DFT results

compound & symmetry & functional & computed band gap E$_{g}$ [eV] \\
\hline
Sr$_{3}$Os$_{2}$O$_{10}$ & C2/m & HSE06 & 1.36 \\